DFT results

LaSc2In2N5 in Imm2 was studied in r²SCAN, where its effective mass of electrons equals 0.78 m₀.

Within HSE06, Ba2TiMnO6 in Fm-3m (remark: not the ground state; doubtful) is found to have an effective mass of electrons of 0.41 m₀.

MgHgSi2P4 in I-4 was studied in PBEsol, where its effective mass of electrons equals 0.26 m₀.

ordered Hg0.5Zn0.5S in P3m1 was studied in PBEsol (remark: doubtful: the gap is so narrow that the bands may be inverted), where its effective mass of electrons equals 0.05 m₀.

Within r2SCAN+rVV10, AsScSeTe2 in R-3m is found to have an effective mass of electrons of 0.11 m₀.

K2HgTe in Fm-3m was studied in r²SCAN, where its effective mass of electrons equals 0.36 m₀.

Sr2GaO3H in I4mm was studied in LDA, where its effective mass of electrons equals 0.47 m₀.

FrCdICl2 in P4/mmm was studied in PBEsol, where its effective mass of electrons equals 0.17 m₀.